Simulation summary

formula & space group & system & functional & remark & result \\
\hline
Ni (single atom) / free-standing pristine 1L 1T-PtSe$_{2}$ & - & - & RPBE on r2SCAN+rVV10 geometries & the same calculation in r2SCAN+rVV10 missed its lab check & E$_{b}$ at the lowest-energy site, relative to the free atom (positive = bound) 2.06 eV \\
lone palladium adatom on suspended monolayer 1H-MoSe$_{2}$ with a molybdenum monovacancy & - & - & HSE06+rVV10 on r2SCAN+rVV10 geometries & the same calculation in r2SCAN+rVV10 missed its lab check & E$_{b}$ at the lowest-energy site, relative to the free atom (positive = bound) 6.30 eV; energy at the top of the pass-through barrier, relative to the atom far from the sheet -6.22 eV; energy of the most strongly bound site measured from the adatom state on the pristine sheet -4.23 eV; energy at the top of the pass-through path measured from the adatom state on the pristine monolayer -4.15 eV \\
one Cr atom on free-standing monolayer h-BN with a six-atom hole (one ring) whose 6 rim atoms each carry one H & - & - & RPBE on r2SCAN+rVV10 geometries & the same calculation in r2SCAN+rVV10 missed its lab check & E$_{b}$ at the lowest-energy site, relative to the free atom (positive = bound) -0.05 eV; energy at the top of the pass-through barrier, relative to the atom far from the sheet 1.06 eV; energy of the most strongly bound site measured from the adatom state on the pristine sheet -0.09 eV; energy at the top of the pass-through path measured from the adatom state on the pristine monolayer 0.92 eV \\
single Hf atom on freestanding 1T-ZrS$_{2}$ monolayer with two S vacancies at nearest sites on opposite faces & - & - & r2SCAN+rVV10 & this method missed its lab check; includes a lasting relaxation of the sheet; the empty opening is metastable; a lower state that displaces an atom of the sheet isn't counted; a site away from the opening is lower & E$_{b}$ at the lowest-energy site, relative to the free atom (positive = bound) 5.80 eV; formation energy at the most stable site, referenced to bulk Hf 0.89 eV; energy of the most strongly bound site measured from the adatom state on the pristine sheet -0.28 eV \\
copper (Cu) & Fm$\bar{3}$m & Ru_Cu–Cl_Cu defect pair, separated by 3.86 Å, their lattice sites by 3.57 Å, 4 host atoms adjacent to both, 108-site supercell & PBEsol on rescaled r2SCAN geometries & the same calculation in r2SCAN missed its lab check on indium's pairs in Cu and Ag; the interaction reaches far, so further shells and periodic images may matter; may not be converged with the k-mesh & pair binding energy (positive when binding is favorable) -0.035 eV \\
Ga (single atom) / free-standing pristine 1L 1T-SnS$_{2}$ & - & - & rev-vdW-DF2 on r2SCAN+rVV10 geometries & the same calculation in r2SCAN+rVV10 missed its lab check & E$_{b}$ at the lowest-energy site, relative to the free atom (positive = bound) 2.92 eV; energy at the top of the pass-through barrier, relative to the atom far from the sheet 0.55 eV \\
one Ru adatom on free-standing monolayer 1H-MoS$_{2}$ with a 21.8° pentagon-heptagon tilt boundary containing Mo-Mo bonds & - & - & HSE06+rVV10 on r2SCAN+rVV10 geometries & the same calculation in r2SCAN+rVV10 missed its lab check & E$_{b}$ at the lowest-energy site, relative to the free atom (positive = bound) 5.60 eV; energy at the top of the pass-through barrier, relative to the atom far from the sheet -4.43 eV; energy of the most strongly bound site measured from the adatom state on the pristine sheet -3.11 eV; energy at the top of the pass-through path measured from the adatom state on the pristine monolayer -1.94 eV \\
one Ag atom on free-standing monolayer 1H-MoS2 with two neighbouring S vacancies in the upper face & - & - & rev-vdW-DF2 on r2SCAN+rVV10 geometries & the same calculation in r2SCAN+rVV10 missed its lab check & E$_{b}$ at the lowest-energy site, relative to the free atom (positive = bound) 2.35 eV; energy at the top of the pass-through barrier, relative to the atom far from the sheet 2.84 eV; energy of the most strongly bound site measured from the adatom state on the pristine sheet -1.64 eV; energy at the top of the pass-through path measured from the adatom state on the pristine monolayer 3.55 eV \\
Co (single atom) / free-standing pristine 1L 1T-SnS$_{2}$ & - & - & RPBE on r2SCAN+rVV10 geometries & the same calculation in r2SCAN+rVV10 missed its lab check & E$_{b}$ at the lowest-energy site, relative to the free atom (positive = bound) 3.64 eV; energy at the top of the pass-through barrier, relative to the atom far from the sheet -1.56 eV \\
Rh (single atom) / free-standing pristine 1L 1T-PtSe$_{2}$ & - & - & HSE06+rVV10 on r2SCAN+rVV10 geometries & the same calculation in r2SCAN+rVV10 missed its lab check; may not be converged & E$_{b}$ at the lowest-energy site, relative to the free atom (positive = bound) 2.44 eV; energy at the top of the pass-through barrier, relative to the atom far from the sheet -0.90 eV \\
one chromium atom on an unsupported 1H-WSe$_{2}$ monolayer with two neighbouring selenium vacancies on the upper side & - & - & HSE06+rVV10 on r2SCAN+rVV10 geometries & the same calculation in r2SCAN+rVV10 missed its lab check & E$_{b}$ at the lowest-energy site, relative to the free atom (positive = bound) 2.79 eV; energy at the top of the pass-through barrier, relative to the atom far from the sheet 0.74 eV; energy of the most strongly bound site measured from the adatom state on the pristine sheet -2.04 eV; energy at the top of the pass-through path measured from the adatom state on the pristine monolayer 1.49 eV \\
one Li atom on free-standing pristine graphene, at 6% biaxial tension & - & - & r2SCAN+rVV10 & this method missed its lab check & E$_{b}$ at the lowest-energy site, relative to the free atom (positive = bound) 1.93 eV; energy at the top of the pass-through barrier, relative to the atom far from the sheet 3.14 eV; formation energy at the most stable site, referenced to bulk Li -0.31 eV; E$_{f}$ of the penetration transition state (μ_Li = bulk Li) 4.76 eV \\
one Ni atom on free-standing monolayer 1H-MoS2 with one Mo vacancy & - & - & RPBE on r2SCAN+rVV10 geometries & the same calculation in r2SCAN+rVV10 missed its lab check & E$_{b}$ at the lowest-energy site, relative to the free atom (positive = bound) 6.53 eV; energy at the top of the pass-through barrier, relative to the atom far from the sheet -6.41 eV; energy of the most strongly bound site measured from the adatom state on the pristine sheet -3.88 eV; energy at the top of the pass-through path measured from the adatom state on the pristine monolayer -3.76 eV \\
one Zn atom on free-standing pristine monolayer 1H-WSe2 & - & - & HSE06+rVV10 on r2SCAN+rVV10 geometries & the same calculation in r2SCAN+rVV10 missed its lab check & E$_{b}$ at the lowest-energy site, relative to the free atom (positive = bound) 0.21 eV; energy at the top of the pass-through barrier, relative to the atom far from the sheet 4.08 eV \\
one Mn atom on substrate-free monolayer 1H-WS$_{2}$ with a W-centred vacancy including three of its first-shell S atoms (cut from the top face) & - & - & RPBE on r2SCAN+rVV10 geometries & the same calculation in r2SCAN+rVV10 missed its lab check & E$_{b}$ at the lowest-energy site, relative to the free atom (positive = bound) 4.35 eV; energy of the most strongly bound site measured from the adatom state on the pristine sheet -4.40 eV \\
one Mg atom on free-standing monolayer h-BN with a six-atom hole (one ring) whose 6 rim atoms each carry one H & - & - & rev-vdW-DF2 on r2SCAN+rVV10 geometries & the same calculation in r2SCAN+rVV10 missed its lab check & E$_{b}$ at the lowest-energy site, relative to the free atom (positive = bound) 0.15 eV; energy at the top of the pass-through barrier, relative to the atom far from the sheet 1.76 eV; energy of the most strongly bound site measured from the adatom state on the pristine sheet 0.00 eV; energy at the top of the pass-through path measured from the adatom state on the pristine monolayer 1.91 eV \\